First-principles data

With r2SCAN, we obtain for SrMg3Pt [P21/m] a nearest neighbours (Mg–Pt) of 2.65 Å and a nearest neighbours (Sr–Pt) of 3.10 Å.
With r2SCAN, we obtain for Pu2MgGe2 [P4/mbm] a nearest neighbours (Ge–Ge) of 2.55 Å, a nearest neighbours (Mg–Ge) of 2.86 Å and a nearest neighbours (Pu–Ge) of 3.04 Å.
Calculations on Ga2RhRuY [I-4m2] with r2SCAN yield a nearest neighbours (Rh–Ga) of 2.43 Å, a nearest neighbours (Ru–Ga) of 2.43 Å and a nearest neighbours (Y–Ru) of 3.21 Å.
With r2SCAN, we obtain for AlBaNaF6 [Pna2_1] a nearest neighbours (Al–F) of 1.79 Å, a nearest neighbours (Na–F) of 2.29 Å and a nearest neighbours (Ba–F) of 2.60 Å.
With r2SCAN+U, we obtain for Co3Sr3O8 [Cm] a nearest neighbours (Co–O) of 1.76 Å and a nearest neighbours (Sr–O) of 2.55 Å.
Calculations on Sc2Rh3Zn2 [C2/m] with r2SCAN yield a nearest neighbours (Rh–Zn) of 2.55 Å and a nearest neighbours (Sc–Rh) of 2.67 Å.
Calculations on AgHoBaSe3 [Cmcm] with r2SCAN+rVV10 yield a nearest neighbours (Ag–Se) of 2.60 Å, a nearest neighbours (Ho–Se) of 2.88 Å and a nearest neighbours (Ba–Se) of 3.22 Å.
With r2SCAN+rVV10, we obtain for La2CaTe3 [P-3m1] a nearest neighbours (Ca–Te) of 3.17 Å and a nearest neighbours (La–Te) of 3.18 Å.
Calculations on BaAg2S2 [Pnma] with r2SCAN yield a nearest neighbours (Ag–S) of 2.54 Å and a nearest neighbours (Ba–S) of 3.21 Å.
Calculations on TaEu3O6 [R-3] with r2SCAN yield a nearest neighbours (Ta–O) of 2.00 Å and a nearest neighbours (Eu–O) of 2.37 Å.
With r2SCAN, we obtain for AlVMn2 [Fm-3m] a nearest neighbours (Mn–Al) of 2.62 Å and a nearest neighbours (Mn–V) of 2.62 Å.
Calculations on C22H28N2O6 [P-1] with r2SCAN+rVV10 yield a nearest neighbours (H–N) of 1.03 Å, a nearest neighbours (C–H) of 1.08 Å, a nearest neighbours (C–O) of 1.26 Å and a nearest neighbours (C–C) of 1.35 Å.
With r2SCAN+rVV10, we obtain for Rh2Ba6AsBr3 [C2/m] a nearest neighbours (Ba–Rh) of 3.07 Å, a nearest neighbours (Ba–As) of 3.19 Å and a nearest neighbours (Ba–Br) of 3.41 Å.
Calculations on Zn11MgLa [C2/m] with r2SCAN yield a nearest neighbours (Zn–Zn) of 2.56 Å, a nearest neighbours (Mg–Zn) of 2.64 Å and a nearest neighbours (La–Zn) of 3.20 Å.
Calculations on PdTa2 [Fmmm] with r2SCAN yield a nearest neighbours (Ta–Pd) of 2.78 Å.
Calculations on Fr2KC2O6 [C2/m] with r2SCAN yield a nearest neighbours (C–O) of 1.28 Å, a nearest neighbours (K–O) of 2.71 Å and a nearest neighbours (Fr–O) of 3.20 Å.
With r2SCAN, we obtain for Ag4Ca2Sr3 [C2/m] a nearest neighbours (Ag–Ag) of 2.82 Å, a nearest neighbours (Ca–Ag) of 3.02 Å and a nearest neighbours (Sr–Ag) of 3.39 Å.
With r2SCAN, we obtain for In3Zr2Y4N3 [C2/c] a nearest neighbours (Zr–N) of 2.26 Å, a nearest neighbours (Y–N) of 2.42 Å and a nearest neighbours (In–In) of 3.07 Å.
With r2SCAN, we obtain for LaYAu2Ga2 [P-3m1] a nearest neighbours (Au–Ga) of 2.62 Å, a nearest neighbours (Y–Au) of 3.09 Å and a nearest neighbours (La–Ga) of 3.37 Å.
With r2SCAN+rVV10, we obtain for AgPd2Br6 [C2/c] a nearest neighbours (Pd–Br) of 2.45 Å and a nearest neighbours (Ag–Br) of 2.62 Å.
Calculations on Sn4Ag4Ho3 [Immm] with r2SCAN yield a nearest neighbours (Ag–Sn) of 2.72 Å, a nearest neighbours (Ho–Sn) of 3.18 Å and a nearest neighbours (Ho–Ag) of 3.23 Å.
With r2SCAN, we obtain for MgAg4Ga3 [C2/m] a nearest neighbours (Ag–Ga) of 2.75 Å and a nearest neighbours (Mg–Ag) of 2.83 Å.
Calculations on Sn4InCu3Sr2 [P-4m2] with r2SCAN yield a nearest neighbours (Cu–Sn) of 2.58 Å, a nearest neighbours (In–Sn) of 2.83 Å and a nearest neighbours (Sr–Sn) of 3.43 Å.
With r2SCAN, we obtain for TaCu2Sr3O9 [P-3m1] a nearest neighbours (Cu–O) of 1.93 Å, a nearest neighbours (Ta–O) of 1.96 Å and a nearest neighbours (Sr–O) of 2.65 Å.